DFT results

* tetragonal triuranium silicide (I4/mmm, no. 139): MACE-MPA-0 (machine-learned potential) lowest zone-centre optic mode frequency (negative when imaginary) 30.76 cm⁻¹
* tetragonal Ag2MoTe4 (I-42m, no. 121): rev-vdW-DF2 lowest zone-centre optic mode frequency (negative when imaginary) 38.47 cm⁻¹
* monoclinic ordered Sc3Bi2Se0.5S0.5 (C2, no. 5): PET-MAD-S 1.6 (machine-learned potential) lowest zone-centre optic mode frequency (negative when imaginary) 56.42 cm⁻¹
* rhombohedral NaClF6 (R-3m, no. 166): PBEsol lowest zone-centre optic mode frequency (negative when imaginary) -104.8 cm⁻¹
* hcp copper (P63/mmc, no. 194): GFN1-xTB (tight binding) lowest zone-centre optic mode frequency (negative when imaginary) 66.40 cm⁻¹
* tetragonal NbW6Mo (P4/mmm, no. 123): SevenNet-l3i5 (machine-learned potential) lowest zone-centre optic mode frequency (negative when imaginary) 99.21 cm⁻¹
* hexagonal CaRh3Ge2 (P6/mmm, no. 191): HSE06 lowest zone-centre optic mode frequency (negative when imaginary) 67.15 cm⁻¹
* tetragonal LiAg2TaSe4 (P-42m, no. 111): r2SCAN lowest zone-centre optic mode frequency (negative when imaginary) 44.53 cm⁻¹
* cubic Ag2HfTeO6 (Fm-3m, no. 225): PET-OMat-S+D3(BJ) (machine-learned potential) lowest zone-centre optic mode frequency (negative when imaginary) -170.9 cm⁻¹
* ScZr4TiSn4 (P4/m): PET-OMat-S (machine-learned potential) lowest zone-centre optic mode frequency (negative when imaginary) 86.40 cm⁻¹
* monoclinic NbVIr10 (C2/m, no. 12): PBEsol lowest zone-centre optic mode frequency (negative when imaginary) 94.53 cm⁻¹
* Ni2RhAl3 (P3m1): MACE-MPA-0 (machine-learned potential) lowest zone-centre optic mode frequency (negative when imaginary) 64.82 cm⁻¹
* Sn4C2AsSe (P-6m2): PET-MAD-S 1.6 (machine-learned potential) lowest zone-centre optic mode frequency (negative when imaginary) 47.60 cm⁻¹
* tetragonal LuMn2Sn2 (I4/mmm, no. 139): PET-OMat-S (machine-learned potential) (remark: not the ground state) lowest zone-centre optic mode frequency (negative when imaginary) 58.41 cm⁻¹
* MgIn2Se2S2 (C2): PBEsol lowest zone-centre optic mode frequency (negative when imaginary) 68.37 cm⁻¹
* trigonal Ni2CuIn2 (P3m1, no. 156): PBEsol lowest zone-centre optic mode frequency (negative when imaginary) 77.32 cm⁻¹